Calculated properties

Sn2Ge3S2Se3 in R3m, -2.25% uniaxial strain along [0001] by HSE06 → volume 23.8 Å³ per atom
HfNiSi4 in R-3m by HSE06 → calculated electronic band gap 0.00 eV
SnHgS₂ in P3m1, uniaxially strained by +1.5% along [11-20], zero transverse strain by PBEsol (remark: doubtful: it relaxed to a cell whose proportions differ from the given one's by over 8%) → lowest zone-center optical phonon frequency (negative if imaginary) 19.18 cm-1
Ag2In2SeTe3 in C2 by r2SCAN → volume 32.5 Å³ per atom